First-principles data

Se substituting for S in Zr2PS2 (R-3m) (1 in 14) was studied in MACE-MPA-0 (machine-learned potential) (remark: doubtful: it includes the strain energy of another functional's geometry), where its substitution energy E_sub equals 0.3 eV.